Computed values

optB88-vdW//rev-vdW-DF2 predicts that Al(N(CH3)2)2(acac)/RuAl(110) (Al/Ru-terminated) (acac: acetylacetonate) (remark: the same calculation in rev-vdW-DF2 missed its lab check on binding energies) has a free energy of adsorption with harmonic vibrational contributions at 200 °C and 10 Pa of -1.08 eV, a free energy of adsorption with harmonic vibrational contributions at 300 °C and 10 Pa of -0.70 eV and a free energy of adsorption with harmonic vibrational contributions at 400 °C and 10 Pa of -0.33 eV.
r2SCAN+rVV10//rev-vdW-DF2 gives Mo(CO)6* on tetragonal MoSi2(110) (Mo/Si termination) (remark: the same calculation in rev-vdW-DF2 missed its lab check on binding energies) a free energy of adsorption with harmonic vibrational contributions at 200 °C and 10 Pa of 0.09 eV, a free energy of adsorption with harmonic vibrational contributions at 300 °C and 10 Pa of 0.37 eV and a free energy of adsorption with harmonic vibrational contributions at 400 °C and 10 Pa of 0.65 eV.
RPBE//rev-vdW-DF2 predicts that cyclo-C(CCH2)CHCHCHCH adsorbed on the Co/Si-terminated CoSi2(110) surface (remark: the same calculation in rev-vdW-DF2 missed its lab check on binding energies) has a free energy of adsorption with harmonic vibrational contributions at 200 °C and 10 Pa of 0.32 eV, a free energy of adsorption with harmonic vibrational contributions at 300 °C and 10 Pa of 0.65 eV and a free energy of adsorption with harmonic vibrational contributions at 400 °C and 10 Pa of 0.97 eV.
r2SCAN+rVV10//rev-vdW-DF2 gives W((CH3)3CN)2(N(CH3)2)2 adsorbed on Si-terminated tetragonal WSi2(112) (remark: the same calculation in rev-vdW-DF2 missed its lab check on binding energies) a free energy of adsorption with harmonic vibrational contributions at 200 °C and 10 Pa of -1.65 eV, a free energy of adsorption with harmonic vibrational contributions at 300 °C and 10 Pa of -1.26 eV and a free energy of adsorption with harmonic vibrational contributions at 400 °C and 10 Pa of -0.87 eV.
rev-vdW-DF2 predicts that CH3CCH adsorbed on the Rh (100) facet (remark: this method missed its lab check on binding energies) has a free energy of adsorption with harmonic vibrational contributions at 200 °C and 10 Pa of -2.01 eV, a free energy of adsorption with harmonic vibrational contributions at 300 °C and 10 Pa of -1.75 eV and a free energy of adsorption with harmonic vibrational contributions at 400 °C and 10 Pa of -1.48 eV.
RPBE//rev-vdW-DF2 gives CH2NH(ads) on NiAl(100) with Al termination (remark: the same calculation in rev-vdW-DF2 missed its lab check on binding energies) a free energy of adsorption with harmonic vibrational contributions at 200 °C and 10 Pa of -0.79 eV, a free energy of adsorption with harmonic vibrational contributions at 300 °C and 10 Pa of -0.52 eV and a free energy of adsorption with harmonic vibrational contributions at 400 °C and 10 Pa of -0.25 eV.
r2SCAN+rVV10//rev-vdW-DF2 predicts that CO/HfSi(210) (Si termination, lattice parameters b < c < a) (remark: the same calculation in rev-vdW-DF2 missed its lab check on binding energies) has a free energy of adsorption with harmonic vibrational contributions at 200 °C and 10 Pa of -0.31 eV, a free energy of adsorption with harmonic vibrational contributions at 300 °C and 10 Pa of -0.07 eV and a free energy of adsorption with harmonic vibrational contributions at 400 °C and 10 Pa of 0.18 eV.
rev-vdW-DF2 predicts that I atom adsorbed on the Al-terminated Ni2Al3(10-11) surface (remark: this method missed its lab check on binding energies) has a free energy of adsorption with harmonic vibrational contributions at 200 °C and 10 Pa of -2.38 eV, a free energy of adsorption with harmonic vibrational contributions at 300 °C and 10 Pa of -2.17 eV and a free energy of adsorption with harmonic vibrational contributions at 400 °C and 10 Pa of -1.97 eV.